DFT results

Crystal & Space group & System & experimental value & Functional & Remark & Result \\
\hline
InGaSe2 & R3m & +3% biaxial strain in the (0001) plane & - & PBE+D3(BJ) & - & εzz (z normal to the (0001) plane) -2.251 % \\
monoclinic Nb3WPt4Si4 & Pm & - & - & GGA-PBEsol & - & ΔHf -0.74 eV per atom \\
ZnSnO3 & R32 & - & - & PBEsol+D3 & doubtful: it includes the strain energy of another functional's geometry & ΔHf -1.67 eV per atom \\
2H-Ge & - & (0001)-plane biaxial strain: -1% & - & Tersoff (force field) & - & lowest zone-center optical phonon frequency (negative if imaginary) 113.2 1/cm \\
monoclinic InGa2Al3P6 & Cm & uniaxial strain ε = +1.6% along [001] & - & HSE06@PBE & - & theoretical smallest valence-to-conduction band gap at the same k-point 2.436 eV \\
orthorhombic KMn2F6 & Imma & - & - & PBE+U & - & average volume per atom 16.8 Å³/atom \\
monoclinic MgZnSn2O6 & Cm & - & - & r²SCAN & doubtful: it includes the strain energy of another functional's geometry & ΔHf -2.03 eV per atom \\
PbBrI & R3m & -1.2% biaxial strain in the (0001) plane & - & optB88-vdW & - & energy relative to the unstrained structure 0.966 meV per atom; mean in-plane stress (negative in compression) -0.325 GPa \\
trigonal Cd2SSe & P3m1 & (11-20)-plane biaxial strain: +3% & - & GGA-PBE & - & lowest zone-center optical phonon frequency (negative if imaginary) 38.70 1/cm \\
cubic CaSO4 & F-43m & 3 GPa & CaSO4 (anhydrite, Cmcm) at ambient pressure: density = 3 g/cm³ (from specific gravity) & GGA-PBEsol & - & unit cell dimension a 8.313 Å; ρ_calc 1.574 g/cm³; average nearest-neighbor distance ⟨dNN⟩ 1.582 Å; shortest center-to-vertex distance in the Ca coordination polyhedron 2.127 Å; distance from Ca to its farthest first-shell neighbor 2.127 Å; volume change -5.275 % \\
tetragonal Au2WS4 & P-42m & uniaxial strain ε = +1.5% along [110] & - & PET-OMat-S+D3(BJ) (machine-learned potential) & - & average volume per atom 24.3 Å³/atom \\
tetragonal ScNO4 & I4_1/amd & - & - & LDA & - & C33 528.8 GPa; C44 87.97 GPa; ν_VRH 0.296; aggregate compressional wave velocity VP 8.274 km/s; polycrystalline transverse sound velocity 4.453 km/s; elastic Debye temperature θD 709.0 K \\
TaTi3Si4 & Pmmm & - & - & PW91 & - & DOS within ~0.2 eV of EF 0.577 states/eV per atom \\
W4SSe7 & Pm & +2.4% shear strain between [010] and [001] & - & PBE+D3(BJ) & - & harmonic mean of the directional hole effective masses 0.812 m0; energy relative to the unstrained structure 0.796 meV per atom; shear stress component 0.536 GPa \\
rock-salt ZnO & - & - & - & rigid-ion Morse (force field) & doubtful: it includes the strain energy of another functional's geometry & energy difference ΔE with respect to the zincblende phase -42.57 meV per atom \\
rhombohedral InAlN2 & R3m & - & - & GGA-PBEsol & - & average volume per atom 12.9 Å³/atom \\
kalsilite KAlSiO4 & P31c & (0001)-plane biaxial strain: -3% & - & LDA & - & theoretical smallest valence-to-conduction band gap at the same k-point 4.595 eV \\
trigonal SnPb2CGe2 & P3m1 & - & - & GGA-PBEsol & - & DOS within ~0.2 eV of EF 0.383 states/eV per atom \\
orthorhombic CsTlP2S6 & Imm2 & +2.4% equibiaxial strain in (100), other strain components zero & - & GGA-PBEsol & - & energy relative to the unstrained structure 2.298 meV per atom; mean in-plane stress (negative in compression) 0.609 GPa \\
monoclinic SnPbSi4Ge6 & Pm & (010)-plane biaxial strain: -4.5% & - & r²SCAN & - & unit cell dimension a 5.519 Å; unit-cell edge length b 4.192 Å; c-axis length 11.64 Å; ρ_calc 5.389 g/cm³; average nearest-neighbor distance ⟨dNN⟩ 2.366 Å; shortest center-to-vertex distance in the Ge coordination polyhedron 2.334 Å \\
VWO5 & I4mm & - & - & r²SCAN & - & average volume per atom 16.6 Å³/atom \\
monoclinic TiSi2O6 & C2 & (100)-plane biaxial strain: +0.5% & - & GGA-PBE & - & average volume per atom 14.3 Å³/atom \\
MgPdZn2 & Fm-3m & - & - & PET-OMat-S (machine-learned potential) & - & average volume per atom 15.4 Å³/atom \\
trigonal ZrTiS4 & P-3m1 & - & - & PBE+D3(BJ) & without LO-TO splitting & highest Γ-point phonon frequency 368 1/cm \\
rhombohedral IrPt & R-3m & (10-10)-plane biaxial strain: +3% & - & MACE-MPA-0 (machine-learned potential) & - & average volume per atom 15.4 Å³/atom \\
monoclinic Pb5SnS4Se2 & C2/m & uniaxial strain ε = +3% along [010] & - & GGA-PBE & - & unit cell dimension a 22.08 Å; unit-cell edge length b 4.410 Å; c-axis length 7.365 Å; ρ_calc 7.110 g/cm³; average nearest-neighbor distance ⟨dNN⟩ 3.002 Å; shortest center-to-vertex distance in the Pb coordination polyhedron 2.988 Å \\
tetragonal Ni4CuSn5 & P4/m & - & - & r²SCAN & - & DOS within ~0.2 eV of EF 0.499 states/eV per atom \\
WC-type NbN & - & uniaxial strain ε = -1% along [0001] & - & LDA & without LO-TO splitting & highest Γ-point phonon frequency 576 1/cm \\
Ni5Ga3 & Cmmm & +1% uniaxial strain along [001] & - & r²SCAN & - & DOS within ~0.2 eV of EF 0.471 states/eV per atom; energy relative to the unstrained structure 0.571 meV per atom; uniaxial stress (tension positive) 1.523 GPa \\
cubic Ti2CoSi & F-43m & - & - & r²SCAN & - & largest atomic spin magnetic moment 1.410 Bohr magnetons \\
trigonal In2Ga2SSe3 & P3m1 & (0001)-plane biaxial strain: +2% & - & MACE-MPA-0+D3(BJ) (machine-learned potential) & - & average volume per atom 27.5 Å³/atom \\
monoclinic GeSi5N8 & Pm & (001)-plane biaxial strain: -0.75% & - & GFN1-xTB (tight binding) & - & harmonic mean of the directional hole effective masses 1.859 m0; energy relative to the unstrained structure 1.316 meV per atom; mean in-plane stress (negative in compression) -2.444 GPa \\